Computed values

Pd₃Tl (Fm3̄m) by r²SCAN → crystal density 13.11 g/cm³, E_coh 3.81 eV/atom, DOS(E_F) 0.406 per eV per atom
SiGe:Ga (7% Ge, N_Ga = 10^20.21 cm⁻³, T_growth = 450 °C) by VASP (PBEsol with hybrid band edges) → log10 hole carrier concentration (cm-3) 20.14, thermal ionisation energy of the acceptor 0.0406 eV, supersaturation Δμ 0.657 eV
WS₂ doped to 10^18 cm⁻³ with arsenic and grown at 675 °C with the anion chemical potential a fraction 0.1 of the way from the anion-poor to the anion-rich limit by our DFT code (r2SCAN) (remark: an upper limit) → decimal logarithm of the compensation charge density in cm⁻³ 12
Cs2Li3F5 (P321) by DD-r2SCANH with spin-orbit coupling → offset of the lowest direct gap above the band gap computed with DD-r²SCANH 0.25 eV